Calculated properties

PBEsol+DMFT predicts that LaFeCoP2 (I-4m2, no. 119) has a largest lasting moment of a d shell in the paramagnet of 0.207 μB, a largest instantaneous moment of a d shell of 1.689 μB and a mass enhancement of the quasiparticles of 1.248.